Computed values

With DFT-PBEsol, we obtain for rhombohedral CsClF2 (R-3m) an average volume per atom of 29.4 Å3/atom.